Compound, Space group, Case, Functional, Remark, Result, observed
cadmium tin selenide CdSn3Se4, "P4/mmm, #123", +3% shear strain between [100] and [001], BEEF-vdW, -, calculated bandgap 0.00 eV, -
TiFeO3, Amm2, -, HSE06, doubtful, calculated bandgap 1.45 eV, -
In4Ga2As3Sb3, "P3m1, #156", "+1% uniaxial strain along [1-100], other dimensions held", PBEsol, -, min. optical phonon freq. at Γ (imag. as negative) 24.06 cm⁻¹, -
sodium lithium sulfide NaLiS, "F-43m, #216", -, PBEsol, -, heat of formation -1.14 eV atom⁻¹, -
MgCdZn4Se2Te4, "C222, #21", +1.2% shear strain between [100] and [010], PBEsol, doubtful, ε∞ (isotropic average) 8.025; isotropically averaged refractive index n(λ → ∞) 2.833, -
AuCu4Sn intermetallic, "F-43m, #216", -, HSEsol, -, calculated bandgap 0.00 eV, -
SrHfV2O8, C2/m, +1.5% uniaxial strain along [001], PBEsol, without LO-TO splitting, highest Γ-point phonon frequency 959 cm⁻¹, -
yttrium copper selenide YCuSe2, "Pnma, #62", -, r²SCAN, -, electron band mass 0.68 mₑ, -
RuSF, "P3m1, #156", -, optB86b-vdW, -, volume per atom 15.4 A^3/atom, -
LuH2Se2Cl, "P21/m, #11", -, r²SCAN, without LO-TO splitting, highest Γ-point phonon frequency 2395 cm⁻¹, -
Y2GeSi2, Immm, -, LDA, -, electronic density of states near the Fermi level (within about 0.2 eV) 0.311 states/eV per atom, -
InAl3Sb2P2, P3m1, -, MS2, -, heat of formation -0.31 eV atom⁻¹, -
yttrium(II) oxide, "P63/mmc, #194", -, r²SCAN, -, ρ(300 K) 34.8 μΩ cm, -
Pt7Ni, Fm-3m, -, PBEsol, -, electronic density of states near the Fermi level (within about 0.2 eV) 1.668 states/eV per atom; degree of spin polarisation around EF -25.79 %; maximum local spin moment 0.904 μ_B, -
magnesium zirconium trioxide, "R3c, #161", -, PBEsol, -, ρ 4.750 g/cm³; average nearest-neighbor distance 2.036 Å; cell parameter a 5.283 Å; lattice constant c 14.19 Å; Mg-site bond length averaged over the 6 nearest neighbours 2.123 Å, -
zinc-blende MgSe, F-43m, -, DD-RSH-CAM, -, calculated bandgap 4.45 eV, "band gap 4.05 eV (zinc blende, 300 K)"
MgNi2AuN, P4/mmm, -, PET-OMat-S (machine-learned potential), -, bulk modulus K 147 GPa, -
GdIr2Ga2 intermetallic, "I4/mmm, #139", -, WC, -, magnetic moment 1.42 μ_B/atom, -
AgMnO2, C2/m, +1% biaxial strain in the (100) plane, r²SCAN, not the ground state, min. optical phonon freq. at Γ (imag. as negative) 81.72 cm⁻¹, -
B2Al2P3Sb, "R3m, #160", -, PET-MAD-S 1.6 (machine-learned potential), -, heat of formation -0.08 eV atom⁻¹, -
gold iridium selenide AuIrSe2, "R-3m, #166", -, N12, -, heat of formation -0.16 eV atom⁻¹, -
B2CTe, I-42d, -, HSEsol, -, calculated bandgap 0.87 eV, -
cobalt gallium germanide Co2Ga2Ge, "P-3m1, #164", -, r²SCAN, -, cell parameter a 3.953 Å; lattice constant c 4.908 Å; ρ 8.250 g/cm³; average nearest-neighbor distance 2.402 Å, -
PtAgCu6 intermetallic, "P4/mmm, #123", -, r²SCAN+rVV10, -, electronic density of states near the Fermi level (within about 0.2 eV) 0.251 states/eV per atom, -